HSE predicts that P on N's site next to a vacancy of Ga in wurtzite GaN (P63mc) (remark: P_N–v_Ga can rearrange into a lower defect) has an E_bind (> 0 is attractive) for P_N^{0} + v_Ga^{-1} -> (P_N-v_Ga)^{-1} of 2.50 eV, an E_bind (> 0 is attractive) for P_N^{0} + v_Ga^{-2} -> (P_N-v_Ga)^{-2} of 1.91 eV and an E_bind (> 0 is attractive) for P_N^{0} + v_Ga^{-3} -> (P_N-v_Ga)^{-3} of 1.23 eV. HSE gives Zn3(AsO4)2·8H2O (C2/m) a calculated monolayer energy gap of 5.59 eV. HSE predicts that the (001) face of SnMg2SiP4 (I-4) (outermost layer half a layer of P, subsurface MgSn, from the bulk band edges) has an ionization potential of 6.02 eV. r²SCAN predicts that the (100) face of AuMg4Ca (Pmma) (outermost layer half a layer of Mg, subsurface Mg and CaMgAu) has a workfunction of 3.29 eV. r²SCAN predicts that Sn4Co (Ccce) has a net spin moment of 0.00 μB per atom. r2SCAN+rVV10 with HSE06 band edges gives the Co_Cu defect in Al2CuAgTe4 (I-42m) (remark: further charges may be stable) an unpaired electron number in the q = +1 state of 3 and an unpaired electron number in the q = 0 state of 2. PBE0 gives Be_Al-Ti_Al in wurtzite AlN (P63mc) an E_bind (> 0 is attractive) for Be_Al^{0} + Ti_Al^{+1} -> (Be_Al-Ti_Al)^{+1} of 0.09 eV, an E_bind (> 0 is attractive) for Be_Al^{-1} + Ti_Al^{+1} -> (Be_Al-Ti_Al)^{0} of 0.69 eV, an E_bind (> 0 is attractive) for Be_Al^{-1} + Ti_Al^{0} -> (Be_Al-Ti_Al)^{-1} of 0.18 eV and an E_bind (> 0 is attractive) for Be_Al^{-1} + Ti_Al^{-1} -> (Be_Al-Ti_Al)^{-2} of -0.43 eV. r2SCAN+rVV10 gives Rb2Hg3S4 (Ibam) an enthalpy of formation of -0.71 eV per atom. HSE gives the N_O defect in ScBa2O3F (I4mm) (crystallographic site 2a located at 0, 0, 0.48) a (+1/0) donor level above the valence band of 1.29 eV, a (+1/0) donor level below the conduction band of 3.75 eV, a (0/-1) acceptor level above the valence band of 2.35 eV and a (0/-1) acceptor level below the conduction band of 2.69 eV. r2SCAN with HSE06 band edges predicts that the Si_i defect in K3ErSi3O10H2 (Pnma) (remark: further charges may be stable) has a ZPL for capture of a valence-band hole (initial charge state +1) of 3.60 eV, a relaxation energy E_rel (hole capture, initial charge +1) of 1.20 eV, an average phonon energy ⟨ħω⟩ for hole trapping at a defect of charge +1 of 81 meV, a S (Huang–Rhys, lower bound) for h⁺ capture at q = +1 of 14.8, a classical barrier for nonradiative hole capture in charge state +1 of 1.20 eV and a free-to-bound emission peak (radiative hole capture, initial q = +1) of 2.40 eV. r²SCAN gives the (001) face of IrMnLaGe2 (I-4m2) (outermost layer half a layer of La, subsurface Ge) a Mn magnetic moment (topmost sites, within atomic spheres) of 3.53 μ_B. r²SCAN predicts that the (100) surface of Lu2SiO5 (P21/c) (ending in O over LuO) has a calculated E_gap at the surface of 4.70 eV. HSE predicts that the (100) face of layered perovskite TiYNaO4 (Pbcm) (outermost layer Na, subsurface O, from the bulk band edges) has an electron affinity (EA) of 1.60 eV. r2SCAN+rVV10 gives the (20-1) face of ReOF4 (C2/c) (outermost layer F, subsurface OF, from the bulk band edges) an ionization potential of 7.19 eV. HSE predicts that v_O-mediated F_O diffusion in rutile SnO2 (charge state +1) (remark: The lowest form has the vacancy as far from the guest as the definition allows, so they may repel, and be kept together only by the definition; In r2SCAN, at the highest saddle, a mostly filled level lies 0.13 eV above the host's conduction edge, so with that method's gap the defect may not hold this charge there) has a 3D migration energy barrier Em of 2.67 eV and a peak energy of the highest guest-atom jump of 2.21 eV. r²SCAN predicts that the (010) face of Mg2OS (Pmmn) (outermost layer Mg2OS, subsurface Mg2OS, from the bulk band edges) has an electron affinity (EA) of 0.99 eV. HSE predicts that the Cr_Y defect in YAG (Al5Y3O12) (Ia-3d) (remark: further charges may be stable) has a (+1/0) donor level above the valence band of 1.18 eV, a (+1/0) donor level below the conduction band of 5.13 eV, a (0/-1) acceptor level above the valence band of 3.84 eV and a (0/-1) acceptor level below the conduction band of 2.46 eV. r²SCAN gives the (10-10) face of 6H-Ru2CaBa3O9 (outermost layer 2 Ba (out of Ba2Ru2), subsurface 2 O, 2 O, 2 Ru (out of Ba2Ru2) and 4 O) an occupied surface-state level above the bulk VBM of 0.23 eV and an azimuthally averaged tensile surface stress of 0.8 N/m. r2SCAN+U predicts that the (011) surface of BaMnP2O7 (P21/c) (ending in Ba over O, Mn and O, from the bulk band edges) has an ionization potential of 5.02 eV. r2SCAN with HSE06 band edges predicts that the v_N defect in AlIn2N3 (Cmc21) (crystallographic site 8b, atomic coordinates (0.15, 0.18, 0.6)) has a zero-phonon line for electron capture in charge state +2 of 1.62 eV, a Franck–Condon relaxation energy on electron trapping by the +2 charge state of 0.65 eV, a mean phonon energy ħω for electron capture at q = +2 of 34 meV, a lower bound on the HR factor for electron capture at charge +2 of 19.3, a classical energy barrier to non-radiative electron capture by the defect in charge state +2 of 0.36 eV and a peak photon energy emitted if electron capture by the +2 charge state is radiative of 0.97 eV. HSE gives the (011) face of GeSe2O6 (P21/c) (outermost layer O, subsurface Se and O, from the bulk band edges) an ionization potential of 8.66 eV. r²SCAN predicts that the (001) face of In4Au3La (P4/mmm) (outermost layer half a layer of Au, subsurface 2 In) has a surface energy per unit area of 1.04 J/m². r2SCAN with HSE06 band edges gives C on O's site in Ba5Pt2O9 (P321) (site 3f at 0.15 0 0.5) a full width at half maximum of the emission band at 300 K for electron capture at charge 0 of 0.52 eV. r2SCAN+rVV10 with HSE06 band edges gives the S_Se defect in Sr5SeS4 (C2/m) (growth conditions giving the lowest defect formation energy) an E_form at the VBM (q = +1) of -0.03 eV and an E_form at the VBM (q = 0) of -0.03 eV. r2SCAN with HSE06 band edges predicts that interstitial Si in CaSi2O5 (P-1) has an unpaired electron number in the q = -2 state of 0.00. r2SCAN with HSE06 band edges gives O on P's site in RhSbP (P21/c) (in the growth that favours it most) a formation energy with the Fermi level at midgap of 2.61 eV. r²SCAN gives the v_Cu^{0} defect in CuLaOTe (P4/nmm) (Cu-rich regime) a defect formation energy without geometry optimisation of -0.09 eV. r2SCAN+rVV10 predicts that the (100) face of In2Sr5P6 (Pbam) (outermost layer P, subsurface Sr and, on the other side, outermost layer Sr, subsurface P and P) has an average surface formation energy of 1.20 J/m² and a mean tensile surface stress τ (in-plane average) of 0.0 N/m. HSE gives the (132) face of Fe3MnO5 (Cmcm) (outermost layer O (out of FeO), subsurface Fe (out of FeO) and O, from the bulk band edges) an electron affinity (EA) of 2.90 eV. r²SCAN predicts that the (011) face of Lu2Si2O7 (P21/c) (outermost layer O, subsurface Lu, O and O, from the bulk band edges) has an ionization potential of 6.72 eV. HSE gives the Si_Zr defect in baddeleyite (ZrO2) a (-1/-2) double acceptor level above the valence band of 4.88 eV and a (-1/-2) double acceptor level below the conduction band of 0.38 eV. r2SCAN+U gives the v_O^{0} defect in MoGaSr2O6 (P21/c) (4e site (0.29, -0.0, 0.25), under O-rich conditions) an energy of formation of 4.61 eV.